{"formula": "AgCu2(10-10) surface", "sg": "P-3m1, No. 164", "case": "11.7 Å thick layer", "xc": "LDA", "remark": "doubtful: it includes the strain energy of another functional's geometry", "surface energy [J m-2]": 1.37}
{"formula": "CaBeZnGe2(100) surface", "sg": "P4/nmm, No. 129", "case": "4.0 Å thick layer", "xc": "LDA", "density of electronic states g(E) within roughly 0.2 eV on either side of the Fermi level [states/eV per atom]": 0.456}